formula	space group	functional	static relative permittivity
InZnPO4	Pna21, No. 33	r2SCAN+rVV10	17.3